DFT results

bilayer of GaSe-type Ga2SeTe (Se-Ga-Ga-Te from the bottom) sliding from AbbA BaaB to AbbA CbbC stacking, sites lettered from the bottom, anions in capitals / HSE06-D3(BJ) on r²SCAN+rVV10 geometries (remark: not checked against measurements) / change in the vacuum-to-vacuum electric potential difference, top minus bottom: -7.8 mV / switchable out-of-plane polarization P_2D (half the absolute change in dipole per area): 0.035 pC/m
a bilayer of GaSe-type GaInSe2 (Se-Ga-In-Se from the bottom) sliding from AbbA BaaB to AbbA CbbC stacking, sites lettered from the bottom, anions in capitals / HSE06-D3(BJ) on r²SCAN+rVV10 geometries (remark: not checked against measurements) / change in the vacuum-to-vacuum electric potential difference, top minus bottom: -6.7 mV / switchable out-of-plane polarization P_2D (half the absolute change in dipole per area): 0.030 pC/m
a bilayer of H-MoSTe (Te-Mo-S from the bottom) on H-MoSTe (S-Mo-Te from the bottom) sliding from AbA BcB to AbA CaC stacking, sites lettered from the bottom, anions in capitals / HSE06-D3(BJ) on r²SCAN+rVV10 geometries (remark: not checked against measurements) / change in the vacuum-to-vacuum electric potential difference, top minus bottom: 38.2 mV / switchable out-of-plane polarization P_2D (half the absolute change in dipole per area): 0.169 pC/m